PET-OMat-S (machine-learned potential) predicts that orthorhombic Co5 Ti1 (space group #65) (remark: without LO-TO splitting) has a top optical phonon of 265 cm-1.
r2SCAN+D3(BJ) gives monoclinic Ge1 S1 Se1 (space group #10) a computed smallest direct gap of 0.428 eV.
r2SCAN+rVV10 gives trigonal Hf1 Se10 Zr4 (space group #164) (uniaxially strained by +3% along [11-20], zero transverse strain) a mean distance to the nearest neighbour of 2.685 Å, a shortest distance from Se to its first shell of neighbours of 2.672 Å and a longest distance from Se to its first shell of neighbours of 2.711 Å.
r2SCAN gives tetragonal Pt1 V4 Zn1 (space group #123) a density of 9.323 g/cm³, a mean distance to the nearest neighbour of 2.602 Å, a lattice constant a of 2.602 Å, a lattice constant c of 12.21 Å and a mean distance from the Pt site to its 12 nearest neighbours of 2.673 Å.
LDA gives orthorhombic OsB2 (space group #59) a density of states within about 0.2 eV of the Fermi level of 0.206 states/eV per atom.
vdW-DF-cx predicts that monoclinic Al2 As1 In3 N2 P2 (space group #8) has a volume of 20 Å³/atom.
r2SCAN gives tetragonal Al1 Zn2 (space group #139) a volume of 16 Å³/atom.
PET-MAD-S 1.6 (machine-learned potential) gives trigonal N1 Zr6 (space group #162) a shear modulus (Hill average) of 54.93 GPa, a Young's modulus (Hill average) of 139.1 GPa, an elastic constant C11 of 175.3 GPa, an elastic constant C12 of 63.97 GPa, an elastic constant C13 of 55.44 GPa and an elastic constant C33 of 191.8 GPa.
PBEsol gives orthorhombic Cs1 I5 Mg1 Rb2 (space group #71) a static permittivity of 9.
mBJ predicts that orthorhombic B2 S4 Sr1 (space group #66) (remark: doubtful) has a hole mass (harmonic mean over directions) of 0.901 m_e.
PBEsol+D3(BJ) predicts that hexagonal Cu1 F3 (space group #182) has a volume of 10 Å³/atom.
PBEsol gives tetragonal Al2 C1 Te1 (space group #122) a hole mass (harmonic mean over directions) of 0.407 m_e, a shear modulus (Hill average) of 52.36 GPa, a Young's modulus (Hill average) of 132.5 GPa, an elastic constant C11 of 152.3 GPa and an elastic constant C12 of 55.37 GPa.